Simulation summary

When Ta3TiW4 [P4/mmm] is calculated with LAK, the mean atomic volume is 17.2 Å³ per atom.

When Sr2CuSi [R3m] is calculated with MACE-MPA-0 (machine-learned potential), the mean atomic volume is 31.7 Å³ per atom.